CHCF(ads) on Ir(100) was studied in rev-vdW-DF2, where its ΔZPE of adsorption equals 0.06 eV, its total net Bader charge summed over the adsorbate atoms equals -0.41 e, its ΔΦ upon adsorption (1 adsorbate per 1.19 nm²) equals -0.06 eV and its highest harmonic wavenumber of the adsorbate equals 3004 cm-1.

Within rev-vdW-DF2, CuI adsorbed on Al/Cu-terminated η2-CuAl (001) (b < c < a axis convention) is found to have a ΔZPE of adsorption of 0.02 eV, a total net Bader charge summed over the adsorbate atoms of -0.93 e, a ΔΦ upon adsorption (1 adsorbate per 1.23 nm²) of 0.31 eV and a highest harmonic wavenumber of the adsorbate of 223 cm-1.

Within rev-vdW-DF2, CH<sub>2</sub>CO(ads) on Rh(100) is found to have a ΔZPE of adsorption of 0.08 eV, a total net Bader charge summed over the adsorbate atoms of -0.55 e, a ΔΦ upon adsorption (1 adsorbate per 1.16 nm²) of -0.18 eV and a highest harmonic wavenumber of the adsorbate of 3109 cm-1.

Within rev-vdW-DF2, Zn(C<sub>2</sub>H<sub>5</sub>)<sub>2</sub>(ads) on W(110) (remark: some starts fell apart, so it may be short-lived) is found to have a ΔZPE of adsorption of -0.03 eV, a total net Bader charge summed over the adsorbate atoms of -0.37 e, a ΔΦ upon adsorption (1 adsorbate per 1.14 nm²) of -0.49 eV and a highest harmonic wavenumber of the adsorbate of 2999 cm-1.